Calculations on Ru3RhAu4 (space group C222) with PBEsol+SOC yield a density of states within about 0.4 eV of the Fermi level of 1.185 states/eV per atom and an energy of mixing from RhAu and RuAu in the I41/amd structure of 6.384 meV/atom.